At the HSE level, N on B's site in h-BN (space group P63/mmc) (net spin 0 μB at charge 0 and 1 μB at charge -1) (remark: a lower electronic state was found; the same atoms are lower as another defect; one vibration describes it poorly; such barriers missed their lab check, and real ones can be far lower) shows a ΔEb for electron capture, q = 0 (classical, from potential energy curves along the configuration coordinate) of 0.58 eV.
At the ωB97M-V with measured sublimation enthalpies level, the reaction Ni(Me-amd)2(g) + 4 NH3(g) → Ni(s) + 8 HCN(g) + 11 H2(g) (Me-amd: N,N'-dimethylacetamidinate) (remark: this method missed its lab check) shows a change in enthalpy on reaction, ΔH, at 298 K of 12.16 eV.
According to HSE06 ΔSCF on r2SCAN+rVV10 geometries, an N atom (in C8H24N4Ta; bonded to 2 C and Ta; N-C 1.45 Å, N-Ta 2.03 Å) of the adsorbed product of the step O-H* + Ta(NMe2)5 → O-Ta(NMe2)4* + HNMe2 on hydroxylated wurtzite ZnO(0001) (5.6 bridging OH/nm²) (surface concentration Γ = 0.92 nm⁻²) (remark: its lab check passed, but had no case like this; the slab has an unscreened polarization field; the slab's own field lowers the top's lines by roughly 0.2 eV against the substrate's; the product may have lower forms) has a N 1s core ionization energy (relative to the vacuum level of the surface with no adsorbate, calibrated using one experimental peak) of 400.67 eV.
At the r²SCAN level, Al substituting for Si at the (211) twin boundary in C11b MoSi2 (substituting for Si 3.4 Å from the boundary plane, one solute atom per 0.85 nm²) (remark: not checked against measurements) shows an E_seg relative to a substitutional site in bulk MoSi2 (negative if bound) of 0.08 eV.
At the r²SCAN level, an O atom (bonded to 2 In and 2 Zn; 2.87 Å from the defect) at an O vacancy with two H 4.1 and 4.2 Å away (charge 0; as two H on metals; the missing O was bonded to 4 In; the metals nearest to the vacant site are In at 2.3 Å, In at 2.6 Å, In at 2.6 Å, In at 2.8 Å and Zn at 3.0 Å) in amorphous In-Zn-O with In:Zn = 1:2 (remark: such values missed their lab check; a learned potential made the glass; the sign means little, as η is near 1) shows a ¹⁷O quadrupole coupling C_Q (eQV_zz/h) of -2.61 MHz and a quadrupolar asymmetry parameter ηQ of 0.98.
According to DD-r2SCAN, the point defect O(i) in MgO (total spin moment of 1 μB in the -1 charge state and 0 μB in the -2 charge state) (remark: one charge is never the lowest (negative U)) has a mass-weighted atomic displacement between the relaxed -1 and -2 charge states of 4.98 amu^½ Å and a maximum atomic displacement between charge states -1 and -2 of 0.87 Å.
According to r²SCAN, the recoil ejection of Si(SiH)F2 from the surface of (111)-oriented Si slab with one Si-H bond per top atom, to which 1.7 HF per nm² is then added (center-of-mass impulse on Si(SiH)F2 along the outward normal, with its Si atom 2.98 Å below the highest atom and 3 Si-Si bonds to the substrate, cell area 1.15 nm², T = 0 K) (remark: this method missed its lab check on differences between elements' cohesive energies) has a rigid separation energy of neutral Si(SiH)F2 from the surface (no atoms relaxed) of 7.12 eV.
According to HSE06-D3(BJ)//r2SCAN+rVV10 with a CCSD(T) cluster correction, the etch step (*N)2(*NH)SiH + HCl(g) → (*N)2(*NH)SiCl + H2(g) (HCl replacing H) on β-Si3N4(0001) with NH2 and NH coverages of 6.0 and 6.0 nm⁻² (1.50 nm² surface cell) (remark: r2SCAN+rVV10 missed its lab check on barriers; a higher saddle may lie on the way; a proton is already shared or passed in the adsorbed state) has a barrier height ΔE‡ above the adsorbed pre-reaction complex of 2.06 eV.